rev-vdW-DF2 predicts that PF<sub>3</sub> adsorbed on Si-terminated PtSi(011) (axes b < a < c) precovered with 12.7 Pt per nm² (1.58 nm² of surface per periodic cell) (remark: this method missed its lab check on clean surfaces; the surface itself rearranges; the layer rearranges into a lower form than its reference; an adsorbed state may be short-lived; the layer has a lower arrangement that the search missed; the layer is metastable) has an adsorption energy (negative if bound) of -1.55 eV.
optB88-vdW//rev-vdW-DF2 predicts that Ir(100) with adsorbed BF<sub>3</sub> (remark: the same calculation in rev-vdW-DF2 missed its lab check) has an adsorption energy (negative if bound) of -0.26 eV and a formation energy (against HF(g), BH3(g) and H2(g)) of -4.49 eV.
RPBE-D3//r2SCAN+rVV10 gives O<sub>2</sub> on GaN(0001) whose topmost Ga atoms carry H at 75% occupancy (molecular adsorption, coverage 0.95 nm⁻²) (remark: not checked against measurements; the slab has an unscreened polarization field; at best metastable, as a reacted form is lower in r2SCAN+rVV10) an adsorption energy (negative if bound) of -0.19 eV.
r2SCAN+rVV10 gives ZrCp(NMe2)3 adsorbed on bare In0.5Ga0.5As(110) (molecular adsorption, coverage 0.51 nm⁻²) (remark: this method missed its lab check; the alloy is an ordered stand-in) an adsorption energy (negative if bound) of -1.58 eV.
RPBE//rev-vdW-DF2 gives MoO<sub>2</sub>Cl<sub>2</sub> on Mo(321) with 5.4 preadsorbed Si atoms per nm² (1.11 nm² of surface per periodic cell) (remark: the same calculation in rev-vdW-DF2 missed its lab check on clean surfaces; it may split as it lands) an adsorption energy (negative if bound) of -2.02 eV.
r2SCAN+rVV10//rev-vdW-DF2 predicts that Rh(100) with adsorbed SiCl<sub>4</sub> (remark: the same calculation in rev-vdW-DF2 missed its lab check) has an adsorption energy (negative if bound) of -0.86 eV and a formation energy (against HCl(g), SiH4(g) and H2(g)) of -4.18 eV.
r2SCAN+rVV10 gives Hf(NMe2)4 adsorbed on AlN(10-10), with one F on each top Al and one H on each top N (molecular adsorption, coverage 1.08 nm⁻²) (remark: not checked against measurements) an adsorption energy (negative if bound) of -1.06 eV.
RPBE-D3//r2SCAN+rVV10 gives SiMe3(NMe2) adsorbed on α-cristobalite SiO2(101) with 4.9 Si-H per nm² (molecular adsorption, coverage 0.61 nm⁻²) (remark: not checked against measurements) an adsorption energy (negative if bound) of -0.44 eV.